## BaRuBe12 [Fm-3c, no. 226]
r²SCAN results
density: 3.53 g/cm³
energy above competing phases: 270 meV/atom
cohesive energy: 3.72 eV/atom
states at Fermi level: 0.35 per eV per atom

## Hf3Ni8Zn5 [Pm-3m, no. 221]
PBEsol results
density: 10.68 g/cm³
energy above competing phases: 37 meV/atom
states at Fermi level: 0.67 per eV per atom